{"formula": "ruthenium monoaluminide", "sg": "Pm3̄m", "case": "Mg in solid solution, rich limits set by the pure elements or spontaneous vacancies, ignoring other compounds", "xc": "PBEsol on r²SCAN geometries", "remark": "the same calculation in r2SCAN missed its lab check; this route is in doubt", "equilibrium activation energy of diffusion by Ru vacancies, from its most stable site (Ru-rich) [eV]": 4.17, "equilibrium activation energy of diffusion by Al vacancies, from its most stable site (Ru-rich) [eV]": 5.70, "equilibrium activation energy of diffusion by Ru vacancies, from its most stable site (Al-rich) [eV]": 2.69, "equilibrium activation energy of diffusion by Al vacancies, from its most stable site (Al-rich) [eV]": 9.24}